Computed values

Within LDA, B2 cesium bromide (at a pressure of 4 GPa) is found to have a CBM effective mass of 0.49 mₑ.

Within r2SCAN, tetragonal Ruddlesden-Popper Sr3Hf2O7 (-1.6% equibiaxial strain in (001)) is found to have a CBM effective mass of 0.50 mₑ.

Within GFN1-xTB (tight binding), WMo3S8 [Pmm2, No. 25] (-1% equibiaxial strain in (010)) (remark: doubtful: it relaxed to a cell whose proportions differ from the given one's by over 8%) is found to have a CBM effective mass of 0.88 mₑ.

Ga5PAs4 [R3m, No. 160] (+2% equibiaxial strain in (0001)) was studied in r2SCAN+D3(BJ), where its CBM effective mass equals 0.04 mₑ.

Within PBE, Sc3AlN4 [C2/m, No. 12] is found to have a CBM effective mass of 0.29 mₑ.

Within PBE, LaLuAl2O6 [R32, No. 155] (remark: doubtful) is found to have a CBM effective mass of 1.67 mₑ.

Within PBEsol, GaYO3 [P3m1, No. 156] is found to have a CBM effective mass of 0.27 mₑ.

HfZrO4 [Pc] (-1.6% biaxial strain in the (001) plane) was studied in r2SCAN (remark: doubtful), where its CBM effective mass equals 1.78 mₑ.

HgCl [I4/mmm] was studied in r2SCAN, where its CBM effective mass equals 0.60 mₑ.

Within TASK, Cd2Hg2S3Se [P3m1, No. 156] is found to have a CBM effective mass of 0.12 mₑ.

Cd7ZnSe8 [P3m1, No. 156] was studied in PBEsol, where its CBM effective mass equals 0.05 mₑ.

Si5GeN8 [Cc, No. 9] (-2.4% [100] uniaxial strain) was studied in revPBE+D3(BJ), where its CBM effective mass equals 0.59 mₑ.